With r2SCAN-D4//ωB97X-D3(BJ), we obtain for the insertion reaction Ta(CH₃)₃Cl₂ + SiHCl → Ta(SiHClCH₃)(CH₃)₂Cl₂ in the gas phase (remark: the same calculation in ωB97M-V missed its lab check on transition metals' reaction enthalpies) an enthalpy of reaction at 298 K of -220.0 kJ/mol.
Calculations on Niᵢ migration in dipalladium silicide (Pd₂Si) [P-62m] with optB86b-vdW on r2SCAN geometries (remark: not checked against measurements; the whole cell distorts, so it may depend on the cell's size) yield a migration barrier within the (001) plane of 1.72 eV, a migration barrier in all three dimensions of 2.76 eV and a solution energy at the highest saddle point, relative to bulk Ni of 2.22 eV.
Calculations on a silicon dangling bond with C_2O back-bonds near the interface of a SiO₂ layer on 3C-SiC(001) (0.8 Å into the 3C-SiC from interface 2, total charge 0, reaction: Si• + H2 → Si-H + H) with r2SCAN+rVV10 + transition-state theory with a kT/h prefactor (remark: one path at one site in one model; the same calculation in HSE06 missed its lab check) yield a log10(k_f/s⁻¹) with zero-point energy correction at 125 °C of -2.2 and a log10(k_f/s⁻¹) with zero-point energy correction at 400 °C of 4.2.
With transition-state theory with Eckart tunneling on ωB97M-V//ωB97X-D3(BJ), we obtain for the gas-phase conversion of RuH(O)F₃ to RuH₂(O)F₂ via protonolysis by H₂ with release of HF (remark: this method missed its lab check on rates; a species has a lower, rearranged form) a log10 rate constant (cm3 molecule-1 s-1, 100 °C, high-P limit) of -27.2, a log10 rate constant (cm3 molecule-1 s-1, 200 °C, high-P limit) of -24.0, a log10 rate constant (cm3 molecule-1 s-1, 300 °C, high-P limit) of -21.9 and a log10 rate constant (cm3 molecule-1 s-1, 400 °C, high-P limit) of -20.4.
With DFT (r2SCAN), we obtain for a Ga atom (bonded to 4 O; 3.76 Å from the defect) at an O vacancy holding two H (charge 0; as two H on metals; the missing O was bonded to 3 Ga; nearest metals Ga at 1.8 Å, Ga at 1.9 Å, Ga at 2.0 Å, Ga at 2.8 Å and Ga at 3.2 Å) in amorphous Ga2O3 (remark: such values missed their lab check; a learned potential made the glass) a NQCC C_Q for Ga-71 of 16.5 MHz and an asymmetry parameter of the nuclear quadrupole interaction of 0.38.
Calculations on a Ga atom (bonded to 4 O; 2.77 Å from the defect) at interstitial H (charge -1; as a hydroxyl; nearest metals In at 2.6 Å, Zn at 2.6 Å, In at 2.7 Å, Ga at 2.8 Å and Ga at 3.0 Å) in amorphous multicomponent oxide with In, Ga and Zn cations in a mole ratio of 3:2:1 with DFT (r2SCAN) (remark: such values missed their lab check; a learned potential made the glass; it may ionize in a larger cell; metals trap two of the electrons, and in HSE06 such forms are almost never as stable as charge +1) yield a NQCC C_Q for Ga-71 of -17.4 MHz and an asymmetry parameter of the nuclear quadrupole interaction of 0.47.
With DFT (LDA), we obtain for GaSe-type InS in a parallel bilayer, interlayer slip from the AbbA BccB to the AbbA CaaC stacking (anion positions in capital letters, lowest atomic plane first) (remark: not checked against measurements) a monolayer 2D elastic constant C11 of 65.2 N/m and a monolayer 2D elastic constant C12 of 19.6 N/m.
With r2SCAN+rVV10, we obtain for a N3≡Ga• dangling bond near the Al₂O₃/Al₀.₂₅Ga₀.₇₅N(0001) interface (0.9 Å into the Al0.25Ga0.75N from interface 1, the Ga face, (0001), of Al0.25Ga0.75N against Al2O3, total charge 0, reaction: among the atoms of Ga-F + H2O, a step that breaks Ga-F, O-Al, Al-F and O-H and forms O-H, Al-O and Al-F) (remark: one path at one site in one model; not checked against measurements) a ΔE of the final state (reference: passivated site alone at q = 0 and free H₂O) of -0.04 eV.
With PBEsol on HSE06 geometries, we obtain for Hf(Al)-Ca(Al) in α-aluminium oxide (charge +1, spin 1/2, about C1 symmetry, nucleus: Ca with 6 O at 2.06 to 2.41 Å, part of the defect, 4.07 Å from the atom with the most spin) a C_Q(⁴³Ca) of -5.56 MHz and a ∫(ρ↑ − ρ↓) dV over the atom's Voronoi cell of 0.018 electrons.
With RPBE//rev-vdW-DF2, we obtain for WOF₄* → WF₄* + O* over Si-terminated tetragonal WSi₂(112) in the presence of 3.2 N(CH₃)₂ per nm² (surface cell area 1.24 nm²) (remark: the barrier may be too high, as the path starts above the reactants' lowest state; the surface itself rearranges; a lower path, on which other bonds change too, may exist; any barrier to entering the layer is left out; only an estimate, as no saddle converged; further bonds break past the saddle) an E_TS relative to the gas-phase reactant of 2.08 eV.
With r2SCAN+rVV10, we obtain for the 10-cation-layer free-standing (0001) slab of hexagonal wurtzite GaN (P63mc) (2×2 surface cell, 1 N³⁻ per 35 Å² added at the polarization's positive end, the same number removed at its negative end) (remark: not checked against measurements) an expansion (+) or contraction (−) of the 7–8 cation layer spacing relative to bulk (numbering starts at the face the polarization points toward) of -0.2 %, an expansion (+) or contraction (−) of the 8–9 cation layer spacing relative to bulk (numbering starts at the face the polarization points toward) of -0.1 % and an expansion (+) or contraction (−) of the 9–10 cation layer spacing relative to bulk (numbering starts at the face the polarization points toward) of -0.2 %.
With DFT (r2SCAN), we obtain for Sc on Si's site next to interstitial C in 4H-SiC [P63mc] (4H polytype, charge -1, on the Si site with 4 C at 1.88 to 1.89 Å and the C site with 4 Si at 1.89 Å, atom: Sc with 6 C at 2.10 to 2.72 Å, part of the defect) a ground-state partial charge on scandium from Bader analysis of 1.64 e.
Calculations on an O vacancy near the Al₂O₃/As-terminated In₀.₅Ga₀.₅As(001) interface (3.6 Å into the amorphous Al2O3 from interface 2, the lower As-terminated (001) face of In0.5Ga0.5As against Al2O3, at a site bonded to 3 Al) with HISS (remark: one site in one model; a metastable level in HSE06; includes a wider rearrangement of the stack; not converged with the cell's size; the same calculation in HSE06 missed its lab check) yield an ε(+1/0) − E_VBM, In₀.₅Ga₀.₅As of 0.36 eV.
With optB88-vdW//rev-vdW-DF2, we obtain for the reaction Ni(dmap)* → Ni* + dmap* on Al/Ni-terminated NiAl(110) precovered with 5.3 Al(CH3) per nm² (0.94 nm² cell, dmap: 1-dimethylamino-2-propoxide) (remark: the same calculation in rev-vdW-DF2 missed its lab check on clean surfaces' barriers; an adsorbed state may be short-lived; the saddle has no imaginary mode on a rigid slab; a lower path may have been missed; DFT didn't follow the whole path) a reverse activation barrier from the separately adsorbed products of 0.92 eV.
Calculations on a Ga atom (bonded to 4 O; 3.54 Å from the defect) at an O vacancy holding one H (charge +1; as H on metal; the missing O was bonded to 1 Ga and 2 Zn; nearest metals Zn at 1.6 Å, Zn at 1.9 Å, Ga at 2.8 Å, Ga at 3.2 Å and Ga at 3.4 Å) in Ga-Zn-O in the amorphous phase (Ga:Zn at. ratio 1:1) with DFT (r2SCAN) (remark: not checked against measurements; a learned potential made the glass; includes a lasting rearrangement of the glass; without the cell's charged background, about 0.2 eV higher per unit of positive charge; with the core hole its sign may differ) yield a Ga 1s XPS binding energy shift (initial-state approximation) referenced to the mean of all Ga sites in the defect-free film of 0.05 eV and a Ga 1s binding energy shift without final-state effects, relative to the same atom in the absence of the defect of 0.09 eV.
With HSE06 on r2SCAN geometries, we obtain for a Ga atom (bonded to 4 O; 2.89 Å from the defect) at an O vacancy with one H 2.4 Å away (charge -1; as H on metal; the missing O was bonded to 2 In, 1 Ga and 1 Zn; the metals nearest to the vacant site are In at 1.5 Å, In at 1.8 Å, Zn at 2.6 Å, Ga at 2.9 Å and Zn at 3.7 Å) in amorphous In-Ga-Zn oxide (In:Ga:Zn = 5:1:3) (remark: such values missed their lab check; a learned potential made the glass; it may ionize in a larger cell; metals trap two of the electrons, and in HSE06 such forms are almost never as stable as charge +1) a NQCC C_Q for Ga-71 of 20.9 MHz.